DFT results

r2SCAN+SOC gives the $\mathrm{Zr_{Hf}}$ defect in HfMoCr$_4$ (F$\bar{4}$3m, #216) (substituted fraction x = 1/4) a density of states within about 0.4 eV of the Fermi energy of 0.992 states/eV per atom.
r2SCAN+SOC predicts that Ca$_9$Ag$_{18}$Cd$_2$Ga$_{16}$ (Cm, #8) (middle one of the dopant pairs) has a density of states within about 0.4 eV of the Fermi energy of 0.465 states/eV per atom.
PBEsol+SOC predicts that MnFeAl (P4/nmm, #129) has a density of states within about 0.4 eV of the Fermi energy of 1.028 states/eV per atom, a maximum spin magnetic moment on a single atom of 1.754 μ_B and a largest orbital moment magnitude on any atom of 0.034 μ_B.
HISS gives the $\mathrm{Cu_{Al}}$ defect in V$_2$AlC MAX phase (x_Cu = 25%) a density of states within about 0.4 eV of the Fermi energy of 0.402 states/eV per atom.
r2SCAN+SOC predicts that the neutral $\mathrm{V_{Cu}}$ defect (next to 2 Cu, 4 In and 6 Ni) in Ni$_5$Cu$_3$In$_4$ (P2/m, #10) (supercell size: 24 atoms) has a density of states within about 0.4 eV of the Fermi energy of 0.512 states/eV per atom.
HISS predicts that a neutral B interstitial in Zr6N2O (Pnnm) (36-atom cell) has a density of states within about 0.4 eV of the Fermi energy of 0.408 states/eV per atom.
HSE06 predicts that RuZn$_6$ (Fm$\bar{3}$m, #225) has a density of states within about 0.4 eV of the Fermi energy of 0.296 states/eV per atom.
optB88-vdW predicts that the $\mathrm{Ge_{Pt}}$ defect in Pt$_3$In$_2$ (P6$_3$/mmc, #194) (substituted fraction x = 1/24) has a density of states within about 0.4 eV of the Fermi energy of 0.285 states/eV per atom.
PBEsol gives the $\mathrm{Ta_{V}}$ defect (site 2 of 2) in V$_4$MnIr$_5$ (P4/mmm, #123) (x_Ta = 12.5%) a density of states within about 0.4 eV of the Fermi energy of 1.083 states/eV per atom and a spin polarization near the Fermi level of 3.65 %.
rMS-RPBEl predicts that L12 Ni$_3$Fe has a density of states within about 0.4 eV of the Fermi energy of 0.702 states/eV per atom, a spin polarization near the Fermi level of -59.16 % and a maximum spin magnetic moment on a single atom of 3.065 μ_B. In experiments on it, the ordered moment is 2.99 μB (Cu3Au type, for Fe, ordered state).
PBEsol predicts that Al substituting for Ge in ScAgGe (P-6m2) (1 in 12) has a density of states within about 0.4 eV of the Fermi energy of 0.388 states/eV per atom.
r2SCAN+SOC gives the neutral $\mathrm{Ag_{In}}$ defect in SrAgIn$_2$ (Cmcm, #63) (supercell size: 32 atoms) a density of states within about 0.4 eV of the Fermi energy of 0.382 states/eV per atom.